DFT results

compound  space group  case  method  remark  substitution energy E_sub [eV]
Ti3AlC  Pm-3m  Zn substituting for Ti, 1 in 24  GGA-PBEsol  -  1.75
orthorhombic MgO3V  Cmcm  Bi_V defect, substituted fraction x = 1/8  r²SCAN  -  5.21
triclinic Al2As3In6P5  P1  Fe_Al defect (next to 2 As and 2 P), substituted fraction x = 1/4  MACE-MPA-0+D3(BJ) (machine-learned potential)  -  1.68
SrPt6Ga4  P-6m2  Hg substituting for Ga (9-fold site), 1 in 12  r²SCAN  -  2.56
CaMgLaAg  P4mm  Li substituting for Mg, 1 in 8  HSE  -  0.23
FeAl6  Cmcm  Sb substituting for Fe, 1 in 4  DFT-LDA  doubtful: it includes the strain energy of another functional's geometry  4.24
BiInS  -  I_S defect in a sheet, substituted fraction x = 1/12  GGA-PBEsol  -  0.89
monoclinic AgAlCdTe3  Cm  Sn_Al defect, substituted fraction x = 1/6  r²SCAN+rVV10  -  1.42
indium monotelluride-II  -  Na_In defect, substituted fraction x = 1/16  HSE  doubtful: it includes the strain energy of another functional's geometry  -1.24
monoclinic Al2ClITe2  Cm  Si_Al defect (next to 1 Cl), substituted fraction x = 1/12  r²SCAN+D3(BJ)-ATM  doubtful  2.44
cooperite (platinum monosulfide)  -  N_S defect, doped at 1 in 16, biaxially strained by +1.5% in the (001) plane  GGA-PBEsol  -  3.16
tetragonal Mo2NbTi  P4/mmm  Pb_Mo defect, substituted fraction x = 1/16  MACE-MPA-0 (machine-learned potential)  -  0.25
tetragonal CGa2Ru2Y  P4/mmm  Ag_Ru defect, substituted fraction x = 1/8  OFR2  doubtful: it includes the strain energy of another functional's geometry  2.52
α-tin(II) sulfide  Pnma  Ca_Sn defect, substituted fraction x = 1/16  r²SCAN  -  -3.27
hexagonal tin ditelluride  P6_3mc  I_Te defect (site 1 of 2), substituted fraction x = 1/16  r²SCAN-L  doubtful: it includes the strain energy of another functional's geometry  -0.82
cubic Cr2Ta  Fd-3m  Re_Ta defect, substituted fraction x = 1/8  DFT-LDA  doubtful: it includes the strain energy of another functional's geometry  0.61